Calculated properties

With ωB97M-V//ωB97X-D3(BJ), we obtain for gaseous IrH2F2⁻ (anion of: difluorodihydridoiridium) a spin multiplicity of the ground state of 1. Calculations on gaseous FeCpEt(CO)⁺ (cation of: carbonyl(cyclopentadienyl)(ethyl)iron) with ωB97M-V//ωB97X-D3(BJ) yield a spin multiplicity of the ground state of 2. Calculations on gaseous IrHF⁺ (cation of: fluorohydridoiridium) with ωB97M-V//ωB97X-D3(BJ) yield a spin multiplicity of the ground state of 3. With ωB97M-V//PBE0-D3(BJ), we obtain for gaseous Ge(dmae)2 (dmae: 2-dimethylaminoethoxo) a ground-state spin multiplicity of 1. Calculations on gaseous W(OSiCl(OSiH3)2)Cl4 with ωB97M-V//ωB97X-D3(BJ) yield a ground-state spin multiplicity of 2. With ωB97M-V//ωB97X-D3(BJ), we obtain for gaseous TaF2(NH2)⁻ (anion of: amidodifluorotantalum) a spin multiplicity of the ground state of 2. Calculations on gaseous Cr(PF3)3 (name: tris(trifluorophosphine)chromium) with ωB97M-V//ωB97X-D3(BJ) (remark: a ground state's spin is unsure) yield a spin multiplicity of the ground state of 5. Calculations on gaseous SiH2 with ωB97M-V//PBE0-D3(BJ) yield a ground-state spin multiplicity of 1. With ωB97M-V//PBE0-D3(BJ), we obtain for gaseous Pt(C5Me5)2 a ground-state spin multiplicity of 1. Calculations on gaseous RhCp(NMe3) (name: (cyclopentadienyl)(trimethylamine)rhodium) with ωB97M-V//ωB97X-D3(BJ) yield a spin multiplicity of the ground state of 3. Calculations on gaseous PEt⁻ (anion of: ethylphosphorus) with ωB97M-V//ωB97X-D3(BJ) yield a spin multiplicity of the ground state of 2. With ωB97M-V//ωB97X-D3(BJ), we obtain for gaseous TaHCl (name: chlorohydridotantalum) (remark: a ground state's spin is unsure) a spin multiplicity of the ground state of 4. Calculations on gaseous Rh(OAc)3 with ωB97M-V//PBE0-D3(BJ) yield a ground-state spin multiplicity of 1. Calculations on gaseous CoCp(OH2)⁻ (rearranged, anion of: aqua(cyclopentadienyl)cobalt) with ωB97M-V//ωB97X-D3(BJ) yield a spin multiplicity of the ground state of 2. Calculations on gaseous La(iPrCp) (name: (isopropylcyclopentadienyl)lanthanum) with ωB97M-V//ωB97X-D3(BJ) (remark: a ground state's spin is unsure; spin-contaminated) yield a spin multiplicity of the ground state of 1. With ωB97M-V//ωB97X-D3(BJ), we obtain for gaseous RuMeF3⁺ (rearranged, cation of: trifluoro(methyl)ruthenium) (remark: a ground state's spin is unsure; spin-contaminated; lacks the spin-orbit correction) a spin multiplicity of the ground state of 2.